First-principles data

[DFT-r2SCAN] Zn in the Σ5 (001) twist grain boundary of FCC Ir, most open Ir substitutional site, solute coverage 1/0.74 nm⁻² (remark: this method missed its lab check): E_seg vs. substitutional solute in bulk Ir (E_seg < 0: segregation favored) = -0.33 eV
[DFT-r2SCAN] aluminum at the coincidence-lattice interface of iridium (111) with the nitrogen-terminated (0001) face of WC-type TaN, on the most loosely packed Ir site, 1.02 nm²/solute, 16:13 matched surface cells, rotated 13.9°, TaN strained by 2.7%/2.7% (remark: not checked against measurements; an idealized interface, with no sites tried inside the TaN): E_seg vs. substitutional solute in bulk Ir (E_seg < 0: segregation favored) = -0.60 eV